| Formula | Case | Theory | Remark | Result |
|---|---|---|---|---|
| Hf0.5Zr0.5O2 (orthorhombic, (100) orientation) on SiO2 (amorphous) | Si atom (bonded to 3 O at 1.62 to 2.17 Å and 1 H at 1.64 Å; bonded to the added H; 0.2 Å into the amorphous SiO2 from the interface) at an O vacancy with added 2 H (charge -2; 0.1 Å into the amorphous SiO2 from the interface) in a stack | PBEsol ΔSCF on HSE06 geometries | atoms' shifts narrowly missed their lab check; one small model of the interface; the alloy is an ordered stand-in; the frozen core made Si's shifts 12% too large in test molecules | core-level shift (CLS) of Si 2p from its mean binding energy inside the pristine (defect-free) amorphous SiO2 -2.40 eV; initial-state component of the Si 2p binding-energy shift, referenced to the average peak position inside the pristine a-SiO2 -1.16 eV; final-state contribution to the Si 2p core-level shift relative to the mean line inside defect-free amorphous SiO2 -1.24 eV |
| monoclinic gallium sesquioxide | Mg_{Ga}–Si_{Ga}, charge 0, on the Ga site with 6 O at 1.94 to 2.07 Å and the Ga site with 4 O at 1.84 to 1.87 Å, atom: Si with 4 O at 1.63 to 1.67 Å, part of the defect | HSE06 ΔSCF on r²SCAN geometries | such values missed their lab check; the frozen core may make Si's shifts 10 to 20% too large | Si 2p XPS chemical shift vs. Si on the Ga site (q = +1) -0.40 eV |
| SiO2/Si3N4 | Si atom (bonded to 3 N at 1.70 to 1.71 Å and 1 Sb at 2.62 Å; bonded to the added Sb; 4.7 Å into the amorphous Si3N4 from the other interface) at a Si dangling bond (backed by three N) with Sb in place of the Si (charge -2; 6.5 Å into the amorphous Si3N4 from the interface) in a stack | r²SCAN ΔSCF on HSE06 geometries | atoms' shifts narrowly missed their lab check; one small model of the interface; the defect has rebonded away from its first site; the frozen core made Si's shifts 12% too large in test molecules | core-level shift (CLS) of Si 2p from its mean binding energy inside the pristine (defect-free) amorphous Si3N4 -2.45 eV |
| Si(001)–SiO2 interface | Si atom (bonded to 3 O at 1.58 to 1.59 Å and 1 F at 1.68 Å; bonded to the added F; 1.4 Å into the amorphous SiO2 from the interface) at a regular Si-Si bond with added F (charge +1; 0.2 Å into the amorphous SiO2 from the interface) in a stack | HSE06 ΔSCF | atoms' shifts narrowly missed their lab check; one small model of the interface; the frozen core made Si's shifts 12% too large in test molecules | defect-induced shift in the Si 2p binding energy of the same atom 2.70 eV |
| beta-trisilicon tetranitride | Hf_{Si}–v_{N}, charge -1, on the N site with 3 Si at 1.73 Å, atom: Si with 3 N at 1.78 to 1.81 Å, 1.7 Å from the defect | PBEsol ΔSCF on r²SCAN geometries | such values missed their lab check; the frozen core may make Si's shifts 10 to 20% too large | Si 2p binding energy shift with respect to the pristine bulk -1.86 eV |
| amorphous SiO2/monolayer MoS2 stack | Si atom (bonded to 3 O at 1.59 to 1.60 Å and 1 S at 2.33 Å; 2.6 Å from the defect's centre; 1.4 Å into the amorphous SiO2 from the interface) at an O vacancy (charge +2; 1.8 Å into the amorphous SiO2 from the interface) in a stack | HSE06 ΔSCF on HSE06+D3(BJ) geometries | atoms' shifts narrowly missed their lab check; one small model of the interface; includes a wider rearrangement of the stack; the frozen core made Si's shifts 12% too large in test molecules | defect-induced shift in the Si 2p binding energy of the same atom 1.00 eV |
| amorphous InGaZnO4 capped with amorphous SiO2 (model no. 2) | Si atom (bonded to 3 O at 1.59 to 1.60 Å and 1 F at 1.61 Å; bonded to the added F; 3.4 Å into the amorphous SiO2 from the interface) at an O vacancy with added 2 F (charge 0; 1.8 Å into the amorphous SiO2 from the interface) in a stack | HSE06 ΔSCF | atoms' shifts narrowly missed their lab check; one small model of the interface; the frozen core made Si's shifts 12% too large in test molecules | defect-induced shift in the Si 2p binding energy of the same atom 1.12 eV |
| SiO2/GaN(1-100) | Si atom (bonded to 3 O at 1.59 to 1.71 Å and 1 N at 1.73 Å; 3.1 Å from the defect's centre; 0.9 Å into the amorphous SiO2 from the interface) at a Ga dangling bond (backed by three N) with added H (charge +2; 0.3 Å into the amorphous SiO2 from the interface) in a stack | PBEsol ΔSCF on HSE06 geometries | atoms' shifts narrowly missed their lab check; one small model of the interface; the passivant doesn't stay bonded at the defect; a bond of the stack has broken; the defect has rebonded away from its first site; the frozen core made Si's shifts 12% too large in test molecules | core-level shift (CLS) of Si 2p from its mean binding energy inside the pristine (defect-free) amorphous SiO2 1.20 eV; initial-state component of the Si 2p binding-energy shift, referenced to the average peak position inside the pristine a-SiO2 1.79 eV; final-state contribution to the Si 2p core-level shift relative to the mean line inside defect-free amorphous SiO2 -0.59 eV |